DFT results

Compound & Symmetry & Functional & Calculated band gap [eV] \\
\hline
In2Ga4P5As & Cm & DFT-PBEsol & 0.51 \\